Within r²SCAN with HSE06's shift, amorphous Mg29Zr29Ti26La16 oxide (remark: a learned potential made the glass) is found to have a calculated Tauc-plot optical bandgap of 4.60 eV and an index of refraction at 633 nm of 2.076.
Within r²SCAN, amorphous silicon lithium sodium oxide (Li/(Si+Li+Na) = 0.25, Na/(Si+Li+Na) = 0.12) (remark: a learned potential made the glass) is found to have a static dielectric constant of 5.34.
amorphous La50Y50 oxide was studied in r²SCAN (remark: a learned potential made the glass), where its static dielectric constant equals 21.9.
amorphous Si52B31N17 at 2.607 g/cm³ was studied in r²SCAN+rVV10 (remark: a learned potential made the glass), where its Young's modulus equals 180 GPa, its average CN equals 4.20, its bond length (mean) equals 1.998 Å, its ΔE_form equals -0.0460 eV per atom and its pressure (p) equals 1.2 GPa.
Within r²SCAN with HSE06's shift, amorphous silicon aluminum zirconium oxide (Al/(Si+Al+Zr) = 0.41, Zr/(Si+Al+Zr) = 0.14) (remark: a learned potential made the glass) is found to have a calculated Tauc-plot optical bandgap of 5.73 eV and an index of refraction at 633 nm of 1.650.
Within r²SCAN with HSE06's shift, amorphous Ge-Te-Sb (37 at.% Te and 18 at.% Sb, balance Ge) (remark: a learned potential made the glass) is found to have an index of refraction at 1550 nm of 4.907.
Within r²SCAN+rVV10, amorphous titanium aluminum tantalum oxide (Al/(Ti+Al+Ta) = 0.23, Ta/(Ti+Al+Ta) = 0.08) (remark: a learned potential made the glass) is found to have a gravimetric density of 4.288 g/cc, a Young's modulus of 137 GPa, a mean cation coordination number of 5.52, a bond length (mean) of 1.927 Å and a ΔE_form of -3.25 eV per atom.
amorphous Sb25Si13Ge11Te51 was studied in r²SCAN (remark: a learned potential made the glass), where its static dielectric constant equals 28.8.